{"formula": "6H-silicon carbide", "xc": "MEAM (force field)", "structural energy difference relative to the R3m form [meV/atom]": -0.21}